Relaxed structures from a DFT study of W at the Σ9 (221)[1-10] symmetric tilt grain boundary in bcc Mo

They can include metastable forms and reference structures, such as a clean host or a free molecule. Learned potentials proposed many of the starting structures, and made any amorphous part.

A bicrystal and its third vector (Mo143W), relaxed in r2SCAN:
144
Lattice="6.6838 6.6838 -0.0002 -6.6838 6.6838 0.0001 -0.0007 -0.0002 25.7049" pbc="T T T"
Mo -2.228 5.873 0.523
Mo 2.228 5.873 0.523
Mo 0 12.557 0.523
Mo 0 4.356 0.551
Mo -2.228 11.04 0.551
Mo 2.228 11.04 0.551
Mo -2.228 2.848 0.966
Mo 2.228 2.848 0.966
Mo 0 9.532 0.965
Mo 0 1.435 1.784
Mo -2.229 8.119 1.784
Mo 2.228 8.119 1.784
Mo -4.456 6.609 2.278
Mo 0 6.61 2.278
Mo 4.455 6.609 2.278
Mo -2.228 5.036 2.833
Mo 2.228 5.036 2.832
Mo 0 11.72 2.833
Mo 0 3.591 3.252
Mo -2.228 10.276 3.251
Mo 2.227 10.276 3.251
Mo -4.456 8.793 3.807
Mo 0 8.793 3.806
Mo 4.456 8.793 3.807
Mo 0 0.64 4.367
Mo -2.228 7.324 4.367
Mo 2.227 7.324 4.367
Mo -4.456 5.821 4.877
Mo 0 5.82 4.875
Mo 4.455 5.821 4.877
Mo -2.228 4.334 5.39
Mo 2.228 4.334 5.39
Mo 0 11.018 5.39
Mo 0 2.845 5.917
Mo -2.229 9.531 5.917
Mo 2.228 9.531 5.917
Mo -4.456 8.049 6.439
Mo 0 8.05 6.438
Mo 4.456 8.049 6.438
Mo -2.227 6.557 6.979
Mo 2.226 6.557 6.978
Mo 0 13.24 6.977
Mo -4.457 5.076 7.498
Mo 0 5.075 7.496
Mo 4.456 5.076 7.498
Mo -2.228 3.581 8.014
Mo 2.228 3.581 8.014
Mo 0 10.264 8.014
Mo 0 2.106 8.53
Mo -2.229 8.791 8.53
Mo 2.229 8.791 8.53
Mo -4.457 7.293 9.081
W 0 7.293 9.083
Mo 4.457 7.293 9.081
Mo -2.231 5.816 9.591
Mo 2.231 5.816 9.591
Mo 0 12.501 9.591
Mo 0 4.337 10.154
Mo -2.229 11.022 10.157
Mo 2.228 11.022 10.156
Mo -2.227 2.855 10.639
Mo 2.227 2.855 10.639
Mo 0 9.539 10.638
Mo 0 1.429 11.048
Mo -2.227 8.114 11.049
Mo 2.227 8.114 11.049
Mo -4.458 6.489 11.767
Mo -0.001 6.491 11.758
Mo 4.456 6.489 11.767
Mo -2.228 5.017 12.067
Mo 2.227 5.017 12.067
Mo 0 11.702 12.067
Mo -0.001 0.806 13.377
Mo -2.23 2.322 13.403
Mo 2.228 2.322 13.402
Mo -2.229 7.488 13.376
Mo 2.227 7.488 13.376
Mo -0.001 9.006 13.403
Mo -0.002 3.83 13.82
Mo -2.23 10.514 13.82
Mo 2.226 10.514 13.82
Mo -2.23 5.242 14.637
Mo 2.226 5.242 14.637
Mo -0.002 11.928 14.636
Mo -4.458 6.753 15.132
Mo -0.002 6.752 15.13
Mo 4.454 6.752 15.132
Mo -0.002 1.642 15.686
Mo -2.23 8.326 15.685
Mo 2.226 8.326 15.685
Mo -2.23 3.086 16.105
Mo 2.226 3.086 16.105
Mo -0.002 9.77 16.104
Mo -4.458 4.569 16.66
Mo -0.002 4.569 16.66
Mo 4.454 4.569 16.659
Mo -2.23 6.038 17.22
Mo 2.226 6.038 17.22
Mo -0.002 12.722 17.22
Mo -4.458 7.541 17.729
Mo -0.002 7.541 17.729
Mo 4.454 7.541 17.729
Mo -0.002 2.344 18.244
Mo -2.23 9.028 18.243
Mo 2.226 9.028 18.243
Mo -2.23 3.832 18.771
Mo 2.226 3.832 18.77
Mo -0.002 10.516 18.77
Mo -4.458 5.313 19.292
Mo -0.002 5.313 19.292
Mo 4.454 5.313 19.292
Mo -0.002 0.122 19.83
Mo -2.23 6.805 19.829
Mo 2.226 6.805 19.829
Mo -4.458 8.286 20.351
Mo -0.002 8.286 20.351
Mo 4.454 8.286 20.351
Mo -0.002 3.097 20.867
Mo -2.23 9.781 20.866
Mo 2.226 9.781 20.866
Mo -2.23 4.572 21.383
Mo 2.226 4.572 21.383
Mo -0.002 11.256 21.383
Mo -4.458 6.069 21.933
Mo -0.002 6.07 21.933
Mo 4.454 6.069 21.933
Mo -0.002 0.861 22.443
Mo -2.23 7.545 22.443
Mo 2.226 7.545 22.443
Mo -2.23 2.342 23.008
Mo 2.226 2.342 23.008
Mo -0.002 9.026 23.007
Mo -0.002 3.824 23.491
Mo -2.23 10.508 23.491
Mo 2.226 10.508 23.491
Mo -2.23 5.249 23.9
Mo 2.226 5.249 23.899
Mo -0.002 11.933 23.9
Mo -4.458 6.873 24.618
Mo -0.002 6.873 24.617
Mo 4.454 6.873 24.618
Mo -0.002 1.661 24.918
Mo -2.229 8.344 24.918
Mo 2.226 8.344 24.918

A bicrystal and its third vector (Mo47W), relaxed in r2SCAN:
48
Lattice="4.4559 0 -0.0005 2.2279 6.6838 0.0003 -0.0031 0.0023 25.7079" pbc="T T T"
Mo 2.229 5.878 0.522
Mo 4.457 4.36 0.552
Mo 2.227 2.854 0.966
Mo 4.454 1.441 1.784
Mo 4.455 6.613 2.274
Mo 2.228 5.043 2.834
Mo 4.455 3.597 3.251
Mo 2.227 2.115 3.805
Mo 4.455 0.644 4.366
Mo 4.455 5.826 4.878
Mo 2.227 4.34 5.39
Mo 4.454 2.853 5.918
Mo 2.226 1.372 6.439
Mo 2.226 6.565 6.982
Mo 4.454 5.083 7.498
Mo 2.226 3.587 8.016
Mo 4.454 2.116 8.532
W 2.226 0.619 9.086
Mo 2.226 5.823 9.594
Mo 4.455 4.347 10.162
Mo 2.227 2.866 10.64
Mo 4.454 1.439 11.051
Mo 4.454 6.501 11.766
Mo 2.226 5.023 12.073
Mo 4.452 0.814 13.378
Mo 2.223 2.33 13.406
Mo 4.451 3.836 13.826
Mo 2.223 5.251 14.64
Mo 2.223 0.08 15.13
Mo 4.451 1.65 15.688
Mo 2.224 3.094 16.108
Mo 4.451 4.577 16.661
Mo 2.224 6.047 17.223
Mo 2.224 0.865 17.732
Mo 4.451 2.352 18.245
Mo 2.223 3.839 18.775
Mo 4.451 5.319 19.294
Mo 4.452 0.127 19.833
Mo 2.223 1.607 20.354
Mo 4.451 3.102 20.87
Mo 2.223 4.577 21.387
Mo 4.451 6.073 21.937
Mo 4.451 0.866 22.447
Mo 2.223 2.347 23.012
Mo 4.451 3.828 23.492
Mo 2.223 5.252 23.904
Mo 2.223 0.192 24.621
Mo 4.451 1.667 24.921
